[DFT-PBEsol] trigonal Co2NiSi3Ti3 (space group P3m1, #156): ΔHf = -0.5 eV atom⁻¹